* NbSnPtS₆ (P3m1), +3.38% shear strain between [1-100] and [11-20]: HSE06 hybrid DFT theoretical band gap 0.00 eV
* WRhPtPd (P4mm): HSE06 hybrid DFT volume per atom 14.8 Å³/atom
* Cd₃Hg₂SSe₄ (R3m), +1% uniaxial strain along [0001]: r2SCAN meta-GGA volume per atom 28.6 Å³/atom
* C₈Br₈O₂Te₂ (P1̄): rVV10 volume per atom 23.0 Å³/atom